First-principles data

According to r²SCAN+rVV10, an O atom (bonded to 3 W of the surface) of the adsorbed product of the step OH* → O* + H* (earlier: OH is adsorbed alone) on clean W(110) (θ = 0.88 nm⁻²) (remark: the product may have lower forms) has a shortest adsorbate–surface O–W distance of 2.02 Å, a max. O-W bond length (adsorbate-substrate) of 2.09 Å and a vertical offset Δz from the highest non-H atom of the pre-adsorption surface of 1.2 Å. According to r²SCAN+rVV10, zinc blende Al0.75Sc0.25N with Ca on 8.33% of the cation sites and Zr on 8.33% of the cation sites (stress-free, one quasi-random Al28Sc12Zr4Ca4N48 cell) (remark: not checked against measurements) has an energy difference from the wurtzite phase, E − E_wurtzite of 126.9 meV per formula unit. According to r²SCAN, La on Hf's site next to Mg on Hf's site in HfZrO4 in Pc (polar orthorhombic phase, Hf and Zr in alternate (001) planes, charge -1) (remark: such values missed their lab check) has a defect-induced change in the 1s binding energy of one oxygen atom 2.9 Å from the center of the defect (initial-state model, relative to the perfect crystal) of 2.42 eV, a defect-induced change in the 1s binding energy of one oxygen atom 3.2 Å from the center of the defect (initial-state model, relative to the perfect crystal) of -0.41 eV, a defect-induced change in the 1s binding energy of one oxygen atom 3.3 Å from the center of the defect (initial-state model, relative to the perfect crystal) of -0.26 eV, a defect-induced change in the 1s binding energy of one oxygen atom 3.7 Å from the center of the defect (initial-state model, relative to the perfect crystal) of -0.04 eV, an initial-state O 1s core-level binding-energy shift relative to the perfect crystal, averaged over 2 atoms 3.8 Å from the defect center of -0.43 eV and a defect-induced change in the 1s binding energy of one oxygen atom 4.0 Å from the center of the defect (initial-state model, relative to the perfect crystal) of -0.26 eV. At the r²SCAN on r²SCAN+rVV10 geometries level, a C atom (bonded to 2 H and 2 C; one of 3 alike) of intact adsorbed Y(EtCp)3 on (101) face of alpha-cristobalite SiO2 carrying 4.9 hydroxyls per square nanometre as single silanols (θ = 0.61 nm⁻²) shows a C Bader charge (ground state) of 0.09 e, a Bader atomic charge q(C) in the core-hole final state, hole charge counted of -1.07 e, an increase in the adsorbate's Bader electron population with the core hole (an overestimate of the charge transfer) of 0.06 and a range of initial-state C 1s core-level shifts among like atoms (max − min) of 0.14 eV.